Computed values

crystal, space group, functional, theoretical band gap [eV]
BaLaCuS₃ (barium lanthanum copper sulfide), Pnma, DD-r2SCANH with spin-orbit coupling, 2.17